DFT results

crystal  symmetry  functional  bulk modulus B$_0$ [GPa]
BaAu2SiTe3Se  P1  PBEsol  27
HfRb$_2$Br$_6$  I4/m, tetragonal  PET-OMat-S (machine-learned potential)  7
PbCdP$_2$  I$\bar{4}$2d, tetragonal  PBEsol  57
ordered Sn$_{0.5}$Ge$_{0.5}$S$_{0.25}$Te$_{0.25}$Se$_{0.5}$  Pm, monoclinic  rVV10  27